Computed values

Calculations on Sr2ScNbO6 in I4/m (-1.5% uniaxial strain along [100]) with WC yield a strain energy of 2.001 meV atom⁻¹ and a stress along the uniaxial loading direction (positive for tension) of -3.294 GPa.